{"compound": "GeH(OH)₂-GeH₃ + H2O + H₃O⁺ in water, Ge-Ge bond cleavage by acid hydrolysis (cluster model of germanium)", "system": "3 further explicit waters, etchant at 1 mol/L, direct path with no adduct", "method": "B3LYP-D4/C-PCM", "remark": "this method missed its lab check; probably too high, as the hydronium must stay beside the bond; ωB97M-V's barriers for Ge and SiGe are far above those from measured etch rates", "Gibbs free energy increase at 25 °C between the two points that define the ωB97M-V barrier [kJ mol⁻¹]": 199.6}
{"compound": "short-circuited Ir(111)/Hf₀.₅Zr₀.₅O₂(111)/Ir(111) capacitor with the film in the ferroelectric Pca2_1 phase", "system": "6 cation planes thick, ordered alloy, fcc Ir strained to fit the film, abrupt single-domain model, polarization counted from cubic fluorite, with 1/2 H added for each outermost cation at its top interface, polarized away from the top interface", "method": "r2SCAN+rVV10", "remark": "the same calculation in HSE06 missed its lab check", "electron injection barrier at the electrode from which the polarization points away [eV]": 2.21, "EC − EF at the interface that the polarisation points towards [eV]": 2.29, "hole SBH at the interface on the tail side of the polarization vector [eV]": 2.36, "hole SBH at the interface on the head side of the polarization vector [eV]": 2.28}
{"compound": "c-Si", "system": "substitutional Au atom complexed with a substitutional C atom, net spin 0 μB at charge +1 and 1 μB at charge 0", "method": "DFT-r2SCAN", "remark": "from an extrapolated curve; such values missed their lab check", "Franck–Condon relaxation energy in charge state 0 after a vertical transition from charge state +1 [eV]": 0.06, "Huang–Rhys factor for lattice relaxation after the charge-state change +1 → 0, evaluated in charge state 0": 2.8}
{"compound": "indium zinc oxide (amorphous, 1 In per 3 Zn)", "system": "O atom (bonded to 1 In and 3 Zn; 2.02 Å from the defect) at an O vacancy (charge +2; the missing O was bonded to 2 In and 2 Zn; nearest metals Zn at 2.3 Å, Zn at 2.4 Å, In at 2.5 Å, In at 2.6 Å and Zn at 2.9 Å)", "method": "DFT-r2SCAN", "remark": "such values missed their lab check; a learned potential made the glass", "electric quadrupole coupling constant C_Q of the O-17 nucleus [MHz]": 1.81, "quadrupolar asymmetry parameter ηQ": 0.63}
{"compound": "β-Ga2O3", "space_group": "C2/m", "system": "C on O's site next to interstitial H, on the O site with 3 Ga neighbours at a mean 1.91 Å, net spin 0 μB at charge +1 and 1 μB at charge 0, in a metastable form at charge +1", "method": "DFT-HSE06", "remark": "a lower electronic state was found; one charge is never the lowest (negative U); one vibration describes it poorly; the host also self-traps holes; from an extrapolated curve; such barriers missed their lab check, and real ones can be far lower", "Marcus activation energy for hole capture by the defect in charge state 0 [eV]": 0.01}
{"compound": "ZrO₂(1̄11) (monoclinic, hydroxylated, bridging OH at 4.5 nm⁻²)", "system": "C atom (bonded to H and 2 C, and to Zr of the surface) of intact adsorbed MgCp2, coverage 0.75 per nm²", "method": "PBEsol ΔSCF on r2SCAN+rVV10 geometries", "remark": "its lab check passed, but had no case like this; partly dissociated, with a bond stretched by over 18%; a bond of the surface opens", "C 1s binding energy (referenced to the vacuum level of the adsorbate-free surface, calibrated to one measured line) [eV]": 288.14}
{"compound": "Ru(0001)–amorphous SiO₂–Ru(0001) junction with O added at an areal density of 1.1 nm⁻²", "system": "added N atom (bonded to 2 Si at 1.65 Å with an angle of 135°; 4.4 Å into the amorphous SiO2 from the electrode's outer plane) at N on O's site (4.4 Å into the amorphous SiO2 from the electrode's outer plane) in a stack", "method": "DFT-r2SCAN", "remark": "one small model of the interface", "Bader charge on N in the ground state [e]": -2.14, "increase in electron population on the core-hole atom from states within about 1 eV of the Fermi energy": -1.13}
{"compound": "ZrSiO4", "space_group": "I41/amd", "system": "P on Si's site next to interstitial H, charge -2", "method": "DFT-r2SCAN", "remark": "such values missed their lab check", "oxygen 1s initial-state core-level shift (CLS) in binding energy with respect to the pristine crystal, for the one atom with the lower value among 2 inequivalent types 1.8 Å from the center of the defect [eV]": -1.13, "O 1s BE(defective) − BE(pristine), initial state only, single atom, higher-valued of 2 kinds of site at 1.8 Å from the defect centre [eV]": -1.06, "O 1s initial-state CLS (binding-energy scale, perfect-crystal reference) of one atom at a distance of 2.1 Å from the defect centre [eV]": -0.54, "O 1s initial-state CLS (binding-energy scale, perfect-crystal reference) of one atom at a distance of 2.3 Å from the defect centre [eV]": -1.97, "O 1s initial-state CLS (binding-energy scale, perfect-crystal reference) of one atom at a distance of 2.8 Å from the defect centre [eV]": -0.49, "O 1s initial-state CLS (binding-energy scale, perfect-crystal reference) of one atom at a distance of 2.9 Å from the defect centre [eV]": -0.58}